MgGeN2 (space group R-3m) by r²SCAN → Hill shear modulus 164.9 GPa, aggregate Young's modulus Y (VRH) 392.7 GPa, highest Γ-point phonon frequency of the simulation cell 700.0 1/cm, Poisson's ratio from the Hill-averaged bulk and shear moduli 0.191, speed of sound (longitudinal, polycrystalline) 8.843 km/s, S-wave velocity of the polycrystalline material 5.466 km/s